{"formula": "clean Rh(111) surface", "case": "surface Rh atom (bonded to 9 Rh, and to Cl of the adsorbate; level with the adsorbate-free surface's top heavy atom; one of 6 alike) beside reacted WOCl4 (split into Cl2OW (on Rh) and 2 × Cl (on Rh)), adsorbed at a surface density of 1.01 × 10¹⁴ per cm²", "xc": "PBEsol ΔSCF on r²SCAN+rVV10 geometries", "remark": "its lab check passed, but had no case like this; other products may be lower", "Rh 3d5/2 BE (vs. E_F, one-point calibration to experiment) [eV]": 306.92, "Rh 3d5/2 binding energy shift relative to the substrate peak [eV]": -0.30}
{"formula": "bare Al(111) surface", "case": "ordered monolayer of the thiol C12H10S (R-SH → RS* + ½ H2, R = biphenyl-4-yl), packing density 4.84 molecules/nm², 2 per supercell", "xc": "rev-vdW-DF2", "remark": "not checked against measurements", "WF of the uncoated surface [eV]": 4.24}
{"formula": "amorphous indium-zinc oxide (1:1 In:Zn)", "case": "O atom (bonded to 2 In and 2 Zn; 3.67 Å from the defect) at an O vacancy (charge +2; the missing O was bonded to 1 In and 3 Zn; nearest metals In at 1.9 Å, Zn at 2.2 Å, Zn at 2.6 Å, Zn at 3.0 Å and Zn at 3.3 Å)", "xc": "LAK on r²SCAN geometries", "remark": "such values missed their lab check; a learned potential made the glass; includes a lasting rearrangement of the glass", "¹⁷O quadrupole coupling constant (C_Q) [MHz]": -3.51}
{"formula": "hydrogen-passivated Si₀.₅Ge₀.₅(100)-2×1 surface with a single H bonded to every dimer atom", "case": "etch step H(g) → H (on the site's neighbour Ge), with the surface's Ge-Ge parted (the first reaction of H• near the Ge-Ge back bond of (*Ge)(*Si)GeH2; once the site has reacted with 1 H2), near the site: one Ge that starts bonded to Si at 2.39, Ge at 2.43, Ge at 2.44 and Ge at 2.45 Å, 1.22 nm² cell", "xc": "r²SCAN+rVV10", "remark": "its k-points omit Γ, so the gap may be too wide; one random arrangement of the alloy", "vacuum-aligned HOMO level of the starting slab [eV]": -5.07, "energy of the lowest unoccupied state of the initial slab, referenced to vacuum [eV]": -3.31}